First-principles data

According to ωB97M-V/SMD//B3LYP-D4 with no outer waters, [In(C4H4O6)(OH)(H2O)2] (solvent: water) (distorted octahedral, singlet, ligand bound by 1 alcohol OH and 2 carboxyl O, protonated at alcohol O and coordinated alcohol O; ligand, in any protonation state: L-tartrate) has a smallest In–O_carboxyl WBI of 0.35, a highest Wiberg bond index for coordination of the ligand's carboxyl oxygen to indium of 0.36, a Wiberg bond order from In to the ligand's alcohol OH of 0.24, an In–OH Wiberg bond index of 0.61, an In–O_w Wiberg bond index (min) of 0.27 and a largest In–water Wiberg bond order of 0.28.